DFT results

[LC-ωPBE-D3(BJ)/SMD//B3LYP-D4] NH3-assisted hydrolysis of the In–P bond in the InP cluster model In(OH)2(H2O)-PH2 in aqueous solution, extra explicit H2O: 3, etchant: 1 mol/L, reaction type: hydrolysis (remark: this method missed its lab check; the change with temperature is unreliable; the metal has fewer neighbors than in many solids, so may react far more easily than its film; the metal may hold too few waters; ωB97M-V's barriers on metals are below measured ones): log10(k_Eyring/s⁻¹) per bond at 80 °C with 1 mol/L etchant = 0.3
[r2SCAN-D4/SMD//B3LYP-D4] hydrolysis of the In–N bond in the InN cluster model InCl2(H2O)-NHIn(OH)2(H2O) by H2O in aqueous solution, microsolvated by 3 additional waters, hydrolysis in pure water (remark: this method missed its lab check; the change with temperature is unreliable; the metal has fewer neighbors than in many solids, so may react far more easily than its film; the metal may hold too few waters; ωB97M-V's barriers on metals are below measured ones; forms with a further bridge, which can be much lower, were left out): log₁₀(k_TST/s⁻¹) per bond (pure H₂O, 80 °C) = 4.2, log₁₀(k_TST/s⁻¹) per bond (pure H₂O, 160 °C) = 6.1
[LC-ωPBE-D3(BJ)/SMD//B3LYP-D4] Cd–Te bond cleavage in Cd(OH)(H2O)2-TeH (a cluster model of CdTe) by HCl in aqueous solution, via initial addition of the incoming ligand to the metal, 1 M etchant as a preformed complex, 3 added explicit waters (remark: this method missed its lab check; the change with temperature is unreliable; the metal has fewer neighbors than in many solids, so may react far more easily than its film; the metal may hold too few waters; ωB97M-V's barriers on metals are below measured ones): log₁₀(k_TST/s⁻¹) per bond (80 °C, [preassociated etchant] = 1 M) = 4.5
[ωB97M-V/C-PCM//B3LYP-D4] the aqueous cleavage of the Ti-N bond of Ti(OOH)(OH)2-NHTi(OH)3 (a cluster model of titanium nitride in peroxide) by F⁻, 3 further explicit waters, etchant at 1 mol/L, a path on which the metal first binds the new group (remark: this method missed its lab check; the change with temperature is unreliable; the metal has fewer neighbors than in many solids, so may react far more easily than its film; the metal may hold too few waters; ωB97M-V's barriers on metals are below measured ones; forms with a further bridge, which can be much lower, were left out): log10(k_Eyring/s⁻¹) per bond at 80 °C with 1 mol/L etchant = 9.6